Calculated properties

With r2SCAN+rVV10, we obtain for WCl5 on Si0.5Ge0.5(100)-(2×1):H, one H on every dimer atom (coverage 0.82 × 10¹⁴ cm⁻², molecular state) (remark: not checked against measurements; one random arrangement of the alloy) an adsorption energy (negative if bound) of -0.88 eV.
Calculations on a Ga atom (bonded to 4 O; 2.71 Å from the defect) at interstitial H (charge -1; as H on metal; nearest metals Zn at 1.5 Å, Ga at 2.5 Å, Ga at 2.7 Å, In at 2.9 Å and Ga at 3.0 Å) in a-InGaZnO4 model prepared by cooling at 3 K/ps with LAK on r2SCAN geometries (remark: such values missed their lab check; a learned potential made the glass; usually not the lowest form at this charge; includes a lasting rearrangement of the glass) yield a quadrupole coupling C_Q of ⁷¹Ga of 11.2 MHz.
Calculations on an ordered monolayer of the silanetriol C10H7F17O3Si (O-H* + R-Si(OH)3 → O-Si(OH)2R* + H2O, R = 1H,1H,2H,2H-perfluorodecyl) on surface-hydroxylated alpha-Al2O3(0001) with bridged OH groups at an areal density of 15.3 nm⁻² with r2SCAN+rVV10 on rev-vdW-DF2 geometries (remark: not checked against measurements; the silanes aren't cross-linked; a small difference, which magnifies errors) yield a reaction energy per added molecule (on going from 2.56 to 3.41 per nm², negative if favourable) of -1.1 eV.
Calculations on the intermediate in the aqueous cleavage of the B-O bond of [B(OH)F2-OSiH3]⁻ (a cluster model of borosilicate glass) by HF2⁻ (3 further explicit waters, etchant at 1 mol/L, dissociative path; at this point: with the bond broken and nothing in its place) with ωB97M-V/SMD//B3LYP-D4 (remark: continuum solvation is poor at so high a charge) yield an intrinsic atomic orbital charge on the central B of 1.12 e and an intrinsic atomic orbital charge on the leaving O of -0.93 e.
Calculations on a Hf atom (in C6H17HfN2Se; bonded to 2 N and Se, and to 2 O of the surface) of the adsorbed product of the step O-Hf(NEtMe)3* + H2Se → O-Hf(NEtMe)2(SeH)* + HNEtMe (earlier: Hf(NEtMe)4 binds at O-H and loses NEtMe as HNEtMe) on α-cristobalite SiO2(101) with 4.9 Q³ silanols/nm² (θ = 0.61 nm⁻²) with r2SCAN on r2SCAN+rVV10 geometries (remark: the product may have lower forms) yield a Bader charge of Hf (ground state) of 2.35 e, a Bader charge of Hf (with the core hole, counting its charge) of 2.33 e and an adsorbate's gain of Bader electrons with the core hole (which overstates the charge transfer) of 0.21.
With r2SCAN+rVV10, we obtain for an unsupported (100) nanosheet of 6 cation layers taken from the Pbcn polymorph of TiO2 (isostructural with α-PbO2) (indices based on a 4.5 × 5.5 × 4.9 Å unit cell, bare surfaces) (remark: not checked against measurements; these methods wrongly put other TiO2 phases below rutile) an energy relative to the bulk rutile (P42/mnm) phase of 455.3 meV per cation and an energy of the crystal that it was cut from relative to the bulk rutile (P42/mnm) phase of -26.6 meV per cation.
With r2SCAN on HSE06 geometries, we obtain for Zr on Hf's site in monoclinic HfO2 (P21/c) (charge -1, spin 1/2, about C1 symmetry, nucleus: Hf with 7 O at 2.04 to 2.26 Å, 3.41 Å from the atom with the most spin) (remark: hardly checked against measurements for such a metal; the orbital term is left out, and may be large; the isotropic part lacks core polarization) an isotropic ¹⁷⁷Hf hyperfine coupling a of 6.26 MHz and an axial ¹⁷⁷Hf hyperfine coupling b (A∥ = a + 2b) of 0.28 MHz.
Calculations on an adatom of N on free-standing monolayer phosphorene with r2SCAN+rVV10 (remark: the same atoms are lower as another defect; not checked against measurements) yield a formation energy when neutral (from N2 gas) of 1.42 eV.
With rev-vdW-DF2//r2SCAN+rVV10, we obtain for H2 adsorbed on amorphous Si3N4 with 4.3 NH2 and 4.3 NH per nm², carrying the product of Ru(chd)(CO)3 → Ru(chd)(CO)2* + CO (1.16 nm² surface unit cell) (remark: not checked against measurements; one patch of a glass that a learned potential made; the slab has a lower form) a molecular adsorption energy (negative if bound) of -0.18 eV.
With PW6B95-D3(BJ)//ωB97X-D3(BJ), we obtain for the gas-phase RhCl3 + Al(C2H5)3 ligand-exchange product complex before dissociation into Rh(C2H5)Cl2 and Al(C2H5)2Cl (S = 0) (remark: not checked against measurements; a ground state's spin is unsure) an enthalpy at 298 K relative to the separated reactants of -419.5 kJ/mol.
With harmonic transition-state theory on r2SCAN+rVV10//rev-vdW-DF2, we obtain for the reaction Mo(N(CH3)2)4* → Mo(CH3NCH2)(N(CH3)2)3* + H* on Mo(110) precovered with 11.4 Si per nm² (1.75 nm² cell) (remark: the same calculation in rev-vdW-DF2 missed its lab check on clean surfaces' barriers; includes a transfer of charge that depends on the cell, and is probably overstated; may be too fast, as any rise to the separated fragments isn't counted) a log10 of the forward rate constant in s⁻¹ (200 °C) of 7.4, a log10 of the forward rate constant in s⁻¹ (300 °C) of 8.2 and a log10 of the forward rate constant in s⁻¹ (400 °C) of 8.7.
Calculations on the gas-phase reaction TaCl5(thf) → TaCl5 + THF (thf: tetrahydrofuran) with a collision-limit estimate on ωB97M-V//PBE0-D3(BJ) (remark: not checked against measurements) yield a log10 of an upper bound on the high-pressure rate constant in s⁻¹ (200 °C) of 7.1, a log10 of an upper bound on the high-pressure rate constant in s⁻¹ (300 °C) of 9.1 and a log10 of an upper bound on the high-pressure rate constant in s⁻¹ (400 °C) of 10.5.